DFT results

| Compound | Case | Method | Remark | Result |
|---|---|---|---|---|
| gaseous MgCp(tBu) | - | PBE0-D3(BJ) | - | total dipole moment 1.06 D; E_HOMO -5.84 eV; computed ΔE_HOMO-LUMO 5.35 eV; zero point energy 533.7 kJ/mol; entropy at 298 K and standard pressure 444 J/(mol K); harmonic ν̃ of the most intense IR band 2952 cm-1 |
| gaseous [B(SiMe3)3]2 | - | PBE0-D3(BJ) | a species has a lower, rearranged form | total dipole moment 0.01 D; E_HOMO -6.67 eV; computed ΔE_HOMO-LUMO 5.13 eV; zero point energy 1779.7 kJ/mol; entropy at 298 K and standard pressure 1094 J/(mol K); harmonic ν̃ of the most intense IR band 872 cm-1 |
| gaseous C2F | name: fluoroethynyl radical | ωB97M-V without VV10//ωB97X-D3(BJ) | - | permanent electric dipole moment 2.50 D |
| gaseous AsH2(OMe) | name: methoxyarsine | ωB97M-V without VV10//ωB97X-D3(BJ) | - | permanent electric dipole moment 1.33 D |